Computed values

When Hf2Zr6ON (space group I4/mmm, tetragonal) is calculated with r²SCAN, the density of states within about 0.4 eV of the Fermi level is 0.757 states/eV per atom.